Simulation summary

Compound; System; Theory; Remark; Mean ICOHP in the starting surface of the germanium–germanium back bonds that remain intact, surface Ge subsequently bonded to 1 added O [eV]; ICOHP_avg,after of retained Ge–Ge back bonds for surface Ge coordinated by 1 added O [eV]
originally adsorbate-free Ge(100) with buckled dimer rows in p(2×2) order, with 3.1 O nm⁻² added by adsorption; 1.28 nm² cell; r2SCAN+rVV10; "a rebuilt layer, which a real surface needn't reach; from a provisional projection"; -4.85; -4.84